Within PBEsol at r²SCAN's lattice, the C_i defect in 4H-silicon carbide (space group P6_3mc) (4H polytype, charge -2, C1 symmetry) is found to have a bond length C-C (at the defect) of 1.464 Å.
Within PBEsol at r²SCAN's lattice, C_Al-C_O in sapphire (alumina) (charge -3, C1 symmetry) is found to have a bond length C-C (at the defect) of 1.263 Å.
Within PBEsol at r²SCAN's lattice, C_N-C_Si in beta-silicon nitride (charge -3, C1 symmetry) (remark: further local modes may be missing) is found to have a bond length C-C (at the defect) of 1.377 Å.
A C atom (bonded to 2 C and N) of intact adsorbed aniline on pristine monoclinic HfO2(-111) (coverage 0.76 per nm²) was studied in r²SCAN+rVV10, where its bond length C-C equals 1.40 Å, its bond length C-N equals 1.44 Å and its height above the adsorbate-free surface's top heavy atom equals 1.6 Å.
A C atom (bonded to 4 C) of gaseous neopentane (isolated molecule) was studied in r²SCAN+rVV10, where its bond length C-C equals 1.53 Å.
A C atom (bonded to 2 C and N) of intact adsorbed aniline on bare CoSi2(111), ending in a Si-Co-Si trilayer (coverage 0.91 per nm²) was studied in r²SCAN+rVV10, where its bond length C-C equals 1.39 Å, its bond length C-N equals 1.45 Å and its height above the adsorbate-free surface's top heavy atom equals 2.6 Å.
C on N's site next to C on N's site in Si2N2O (space group Cmc21) (charge +2, C1 symmetry) was studied in RPBE at r²SCAN's lattice (remark: the structure may be metastable in r2SCAN), where its bond length C-C (at the defect) equals 1.428 Å.
Within r²SCAN, C_O-C_O in baddeleyite (zirconia) (charge -2, at a 4-fold site of O and a 3-fold site of O, C1 symmetry) is found to have a bond length C-C (at the defect) of 1.518 Å and a net spin moment of 0 μB.